Computed values

rev-vdW-DF2//r2SCAN+rVV10 run on I-covered Cu(110) at a coverage of 8.4 I atoms/nm², starting from the clean surface, removal of one surface atom as CuI(g), surface unit cell of 0.72 nm² (remark: not checked against measurements; a rebuilt layer, which a real surface needn't reach; an upper bound) finished: removal energy of the most easily removed site found, with surface species providing any ligands = 2.52 eV
r2SCAN+rVV10 run on dimerized Si0.5Ge0.5(100) (2×1) with one Cl at each end of every dimer, after O adsorption at an areal density of 19.6 atoms per nm², removal of one surface atom as GeO(g), surface unit cell of 1.23 nm² (remark: not checked against measurements; a rebuilt layer, which a real surface needn't reach; an upper bound; one random arrangement of the alloy) finished: removal energy of the most easily removed site found, with surface species providing any ligands = 2.84 eV
r2SCAN+rVV10 run on initially bare Ru(0001), after adsorbing 15.9 Br per nm², removal of one surface atom as RuBr3(g), 0.76 nm² cell (remark: not checked against measurements; a rebuilt layer, which a real surface needn't reach; an upper bound) finished: removal energy of the most easily removed site found, with surface species providing any ligands = 2.27 eV
r2SCAN+rVV10 run on initially bare TiN(100), after replacing 8.4 N per nm² by 3 F each, removal of one surface atom as TiF(g), surface unit cell of 0.71 nm² (remark: not checked against measurements; a rebuilt layer, which a real surface needn't reach; an upper bound) finished: removal energy of the most easily removed site found, with surface species providing any ligands = 5.14 eV
r2SCAN+rVV10 run on Si(111), with one H on each top Si atom, after replacing 5.2 H per nm² by I, removal of one surface atom as SiI4(g), 1.15 nm² cell (remark: not checked against measurements; an upper bound) finished: removal energy of the most easily removed site found, with surface species providing any ligands = 6.98 eV
RPBE//r2SCAN+rVV10 run on Al2O3 (amorphous, initially bare) after HCl adsorption to a surface coverage of 9.9 per square nanometer, removal of one surface atom as H2O(g), surface unit cell of 1.11 nm² (remark: not checked against measurements; a rebuilt layer, which a real surface needn't reach; an upper bound; one patch of a glass that a learned potential made) finished: removal energy of the most easily removed site found, with surface species providing any ligands = 0.66 eV
RPBE//r2SCAN+rVV10 run on HfO2 (amorphous, initially bare) after HF adsorption to a surface coverage of 15.1 per square nanometer, removal of one surface atom as H2O(g), surface unit cell of 1.20 nm² (remark: not checked against measurements; a rebuilt layer, which a real surface needn't reach; an upper bound; one patch of a glass that a learned potential made) finished: removal energy of the most easily removed site found, with surface species providing any ligands = 0.44 eV
HSE06//r2SCAN+rVV10 run on initially bare Ge(100), with buckled dimers (p(2×2)), after adsorbing 1.6 N per nm², removal of one surface atom as Ge(g), 1.28 nm² cell (remark: not checked against measurements; a rebuilt layer, which a real surface needn't reach; an upper bound) finished: removal energy of the most easily removed site found, with surface species providing any ligands = 4.47 eV
r2SCAN+rVV10 run on Br-covered Al(110) at a coverage of 2.2 Br atoms/nm², starting from the clean surface, removal of one surface atom as AlBr(g), surface unit cell of 0.90 nm² (remark: not checked against measurements; an upper bound) finished: removal energy of the most easily removed site found, with surface species providing any ligands = 2.61 eV
rev-vdW-DF2//r2SCAN+rVV10 run on initially unpassivated RuAl(110) with sulfur adsorbed to an areal density of 8.0 atoms/nm², removal of one surface atom as Ru(g), surface unit cell of 1.00 nm² (remark: not checked against measurements; an upper bound; r2SCAN+rVV10's magnetism here may be an artefact) finished: removal energy of the most easily removed site found, with surface species providing any ligands = 8.64 eV
rev-vdW-DF2//r2SCAN+rVV10 run on initially bare Pt(111), after adsorbing 5.0 H per nm², removal of one surface atom as PtH(g), 0.80 nm² cell (remark: not checked against measurements; an upper bound; r2SCAN+rVV10's magnetism here may be an artefact) finished: removal energy of the most easily removed site found, with surface species providing any ligands = 6.00 eV
RPBE//r2SCAN+rVV10 run on Cl-covered Mo(110) at a coverage of 14.3 Cl atoms/nm², starting from the clean surface, removal of one surface atom as MoCl5(g), surface unit cell of 0.84 nm² (remark: not checked against measurements; a rebuilt layer, which a real surface needn't reach; an upper bound) finished: removal energy of the most easily removed site found, with surface species providing any ligands = -1.11 eV
r2SCAN+rVV10 run on fluorinated bixbyite In2O3(111), with 3.4 bridging F per nm², after replacing 3.4 O per nm² by 2 F each, removal of one surface atom as InF3(g), 1.78 nm² cell (remark: not checked against measurements; a rebuilt layer, which a real surface needn't reach; an upper bound) finished: removal energy of the most easily removed site found, with surface species providing any ligands = 5.36 eV
RPBE//r2SCAN+rVV10 run on initially clean a-InGaZnO4 after O → 2 F exchange at 6.0 O sites per nm², removal of one surface atom as InF3(g), surface unit cell of 1.16 nm² (remark: not checked against measurements; an upper bound; one patch of a glass that a learned potential made) finished: removal energy of the most easily removed site found, with surface species providing any ligands = 3.52 eV
rev-vdW-DF2//r2SCAN+rVV10 run on HCl-covered AlN(10-10) (4.3 HCl/nm², initially bare), removal of one surface atom as NH3(g), surface unit cell of 0.93 nm² (remark: not checked against measurements; an upper bound) finished: removal energy of the most easily removed site found, with surface species providing any ligands = 6.00 eV
HSE06//r2SCAN+rVV10 run on HF-covered InP(110) (4.1 HF/nm², initially bare), removal of one surface atom as InF(g), surface unit cell of 1.47 nm² (remark: not checked against measurements; a rebuilt layer, which a real surface needn't reach; an upper bound) finished: removal energy of the most easily removed site found, with surface species providing any ligands = 2.73 eV